Formula  Space group  Case  Method  Remark  Result
Ba2TiFeO6  P4/mmm, tetragonal  -  PET-OMat-S (machine-learned potential)  -  lowest optical phonon at the zone centre (negative if imaginary) -195.0 cm⁻¹
HgMg2SeTe2  I-4m2, tetragonal  -  DFT (LDA)  -  computed smallest direct gap 0.801 eV
Pb2GeS3  P-3m1  -  TASK  doubtful  hole mass (harmonic mean over directions) 0.117 m_e
In2AlP3  P3m1, trigonal  +1% equibiaxial strain in (11-20)  DFT-PBE  -  lattice constant a 4.127 Å; lattice constant c 10.17 Å; density 3.901 g/cm³; mean distance to the nearest neighbour 2.483 Å; shortest distance from In to its first shell of neighbours 2.550 Å; longest distance from In to its first shell of neighbours 2.605 Å